Computed values

## tetragonal ScNi2P2 in I4/mmm, (1 0 0) surface plane, d_slab = 5.6 Å
HSE06 results
remark: doubtful: it includes the strain energy of another functional's geometry
surface energy γ: 1.7 J/m2

## trigonal AuInSb in P3m1, (11-20) surface plane, d_slab = 12.2 Å
r2SCAN+SOC results
remark: doubtful: it includes the strain energy of another functional's geometry
surface energy γ: 0.6 J/m2

## tetragonal ZrWCoSi2 in I-4m2, (1 0 0) surface plane, d_slab = 3.7 Å
HSE06 results
remark: doubtful: it includes the strain energy of another functional's geometry
surface energy γ: 2.3 J/m2

## trigonal RhPt2Ga2 in P-3m1, (10-10) surface plane, d_slab = 10.7 Å
PBEsol results
surface energy γ: 2.1 J/m2

## tetragonal Mn3Fe4 in I4/mmm, (1 0 1) surface plane, d_slab = 8.2 Å
MEAM (force field) results
surface energy γ: 2.1 J/m2

## hexagonal TiRhP in P-62m, (10-10) surface plane, d_slab = 16.2 Å
MS-PBEl results
remark: doubtful: it includes the strain energy of another functional's geometry
surface energy γ: 2.3 J/m2

## rhombohedral Co3Al4 in R-3m, (0001) surface plane, d_slab = 19.2 Å
PET-OMat-S (machine-learned potential) results
surface energy γ: 1.6 J/m2

## tetragonal Ni3Fe in P4/nmm, (1 0 0) surface plane, d_slab = 7.3 Å
PET-OMat-S (machine-learned potential) results
surface energy γ: 2.5 J/m2